Computed values

* Zn5Rb2P4 (space group #63): r2SCAN effective mass of electrons 0.24 m_0
* AuCo2FeN (space group #123): r2SCAN interband contribution to ε2 at 3 eV 13, interband contribution to ε2 at 5 eV 12
* HfRhCu4 (space group F-43m): r2SCAN V/N 13.1 A^3/atom
* ZnCu3Sc2 (space group #194): r2SCAN reflectivity for light of wavelength 450 nm 50 %, reflectivity for light of wavelength 550 nm 59 %, reflectivity for light of wavelength 633 nm 56 %, reflectivity for light of wavelength 650 nm 57 %